La2VCrO6 (P4/mmm) by PBE => net magnetic moment μ 0.49 μB per atom
TiVSnS6, sheet, +2% biaxial strain in its plane by PBEsol => net magnetic moment μ 0.10 μB per atom
CrFeO3 (R32, no. 155), biaxially strained by +2.25% in the (11-20) plane by PW91 => net magnetic moment μ 0.00 μB per atom
FeMo (Cmme, no. 67), under uniaxial strain of -1% in the [100] direction by LDA => net magnetic moment μ 1.04 μB per atom